Computed values

1. amorphous Al0.9Ga0.1O1.5 on 4H-SiC: r²SCAN with hybrid band edges (remark: a learned potential made the glass) hole barrier 3.201 eV
2. AuCu deposited on Ge(111): r²SCAN with HSE06 band edges (remark: this method failed its lab check) electron barrier 0.72 eV, hole barrier -0.07 eV
3. Fm-3m LaMg3(100) covered by I4/mmm Mn2Au(001): r²SCAN+rVV10 work of separation 2.88 J/m², shortest distance across 2.74 Å, contact potential 1.24 eV
4. C2/m Ni3Sn4(20-1) on P6/mmm NbAu2(11-20): r²SCAN+rVV10 work of separation 2.78 J/m², shortest distance across 2.54 Å, contact potential -0.75 eV
5. P63/mmc BN(0001) covered by P42/mnm TaO2(100): r²SCAN+rVV10 (remark: this method failed a lab check: work of separation) work of separation 0.25 J/m²
6. LaSi deposited on ZnTe(110): r²SCAN with HSE06 band edges (remark: this method failed a lab check: a barrier's change between two contacts on one III–V crystal; this method failed a lab check: a barrier's change between two nitrides or other such compounds on Si or Ge) electron barrier 0.54 eV, hole barrier 1.42 eV
7. YIr on GaN(000-1): r²SCAN interface energy 0.89 J/m²
8. Ga2O3 in contact with AlGaAs2: r²SCAN (remark: a learned potential made the glass; this method failed its lab check) insulator density 4.987 g/cm³, insulator's optical permittivity 3.396
9. amorphous Ho2Mg2O5 on monolayer MoSe2: r²SCAN with hybrid band edges (remark: a learned potential made the glass; this method failed its lab check; 4f levels left out) electron barrier 3.032 eV, hole barrier 0.902 eV
10. Pn-3m SiC2N4(100) covered by Cmce Ba5Sb4(100): r²SCAN+rVV10 shortest distance across 2.47 Å
11. Pmn21 AgCd2GaS4(100) on F-43m AlAs(110): r²SCAN+rVV10 with HSE06 band edges valence offset (film less substrate) -0.65 eV, conduction offset (film less substrate) -0.41 eV
12. Pm-3m Ni3Ge(100)/P63mc ZnO(10-10): r²SCAN+rVV10 with HSE06 band edges (remark: this method failed a lab check: a barrier's change between two metals on one substrate) electron barrier 0.27 eV, hole barrier 2.25 eV
13. In0.4375Al0.5625As/In0.75Al0.25As0.125P0.875 heterostructure (substrate: InP(110)): HSE06 with spin–orbit coupling electron barrier from the first layer into the second -0.093 eV, hole barrier from the first layer into the second 0.182 eV, theoretical first layer's gap 1.497 eV, theoretical second layer's gap 1.586 eV
14. R-3m GeSb2Te4(0001) covered by P-6m2 MoP(0001): r²SCAN+rVV10 (remark: this method failed a lab check: work of separation) work of separation 1.93 J/m²
15. NbZr deposited on SiO2: r²SCAN (remark: a learned potential made the glass) effective work function 3.801 eV, work function of the parted electrode 3.409 eV, unrelaxed work of separation 2.927 J/m²
16. R-3m AgScO2(01-12)/F-43m BeSe(100): r²SCAN+rVV10 with HSE06 band edges valence offset (film less substrate) -1.08 eV, conduction offset (film less substrate) -0.90 eV
17. β-Al0.5Ga1.5O3/β-Al1.5In0.25Ga0.25O3 on β-Al0.5Ga1.5O3(001): a dielectric-dependent hybrid with spin–orbit coupling (remark: this method failed a lab check: barrier for holes) hole barrier from the first layer into the second 0.289 eV
18. Pnma CaSc2O4(001) covered by Immm Nb3B4(001): r²SCAN+rVV10 (remark: this method failed a lab check: work of separation) work of separation 2.48 J/m²
19. Ag(111)–Al-terminated AlB2(10−14) interface: r²SCAN+rVV10 work of separation 1.94 J/m², work of adhesion (at most twice the metal's surface energy) 1.94 J/m², contact angle 55 degrees, spacing 1.86 Å
20. Fm-3m Pd(111)/P63/mmc Li3As(0001): r²SCAN+rVV10 with HSE06 band edges (remark: this method failed a lab check: a barrier's change between two metals on one substrate) electron barrier 0.19 eV, hole barrier 0.89 eV
21. R-3m PtCoO2(01-12) on F-43m SiC(110): r²SCAN+rVV10 (remark: this method failed a lab check: work of separation) work of separation 2.74 J/m²
22. I-42d AgGaSe2(110) on I-42d MgGeP2(110): r²SCAN+rVV10 with HSE06 band edges (remark: not checked against measurements) valence offset (film less substrate) 0.11 eV, conduction offset (film less substrate) -0.59 eV
23. Fe(110)–baddeleyite-structured HfO2(−111) interface: r²SCAN+rVV10 with HSE06 band edges electron barrier 1.90 eV
24. Pbcn Mo2C(101) on R-3m KErS2(0001): r²SCAN+rVV10 shortest distance across 2.65 Å, interface dipole 3.72 eV
25. Hf0.9P0.1O2.05 in contact with SiGe3: r²SCAN with hybrid band edges (remark: a learned potential made the glass; this method failed its lab check) electron barrier 2.547 eV, hole barrier 3.034 eV
26. V3Pt deposited on ZnTe(001): r²SCAN with HSE06 band edges (remark: this method failed its lab check) electron barrier 1.53 eV, hole barrier 0.43 eV
27. P42/nmc ZrO2(001)/Pm-3m Ca3BiN(100): r²SCAN+rVV10 with HSE06 band edges valence offset (film less substrate) -4.82 eV, conduction offset (film less substrate) 0.16 eV
28. NbRh3 deposited on 4H-SiC(0001): r²SCAN with HSE06 band edges (remark: this method failed its lab check) electron barrier 1.54 eV, hole barrier 1.60 eV
29. P63/mmc Tc(0001) on Pm-3m Pd3Sn(111): r²SCAN+rVV10 work of separation 3.96 J/m², shortest distance across 2.75 Å, contact potential -0.09 eV
30. amorphous SiO2/largely crystalline HfO2 with an oxide layer of 75% Al and 25% P: r²SCAN with HSE06's opening (remark: a learned potential made the glass) theoretical slab gap 4.879 eV
31. R-3m CaUO4(01-12) covered by Fd-3m LiGa(111): r²SCAN+rVV10 (remark: this method failed a lab check: work of separation) work of separation 1.06 J/m²
32. TaRu deposited on AlP(001): r²SCAN interface energy 0.71 J/m²